DFT results

TiPd12Bi3 (P4/mmm) was studied in r²SCAN, where its permittivity at 633 nm (ε1) equals -0.30 and its permittivity at 633 nm (ε2) equals 36.
Ti6FeTe2 (P-62m) was studied in r²SCAN, where its permittivity at 633 nm (ε1) equals 2.2 and its permittivity at 633 nm (ε2) equals 23.
Within r²SCAN, ordered Hf₀.₅Ti₀.₅CuSn₂ (P4mm) is found to have a permittivity at 633 nm (ε1) of 3.4 and a permittivity at 633 nm (ε2) of 27.
the Sc-Mg-Au compound Sc₄Mg₃Au (P4/mmm) was studied in r²SCAN, where its permittivity at 633 nm (ε1) equals -3.0 and its permittivity at 633 nm (ε2) equals 16.